Calculated properties

- (110)-oriented rutile tantalum(IV) oxide surface: r²SCAN work function Φ 3.68 eV
- (010)-oriented Sc3CO2 surface (Immm): r²SCAN work function Φ 1.65 eV
- TiPdAu2 (Pmmn), (100) surface: r²SCAN work function Φ 4.76 eV
- (116)-oriented Mg7Au2In surface (I4/mmm): r²SCAN work function Φ 3.81 eV
- Ir4Zn3Si (I4/mmm), (100) surface: r²SCAN work function Φ 5.03 eV
- (10-10)-oriented Sc4SnN3 surface (P6_3/mmc): r²SCAN work function Φ 2.95 eV
- Zr3SnN (Pm-3m), (111) surface: r²SCAN work function Φ 4.29 eV
- (2-1-11)-oriented Zr6O surface (P-31m): r²SCAN work function Φ 3.66 eV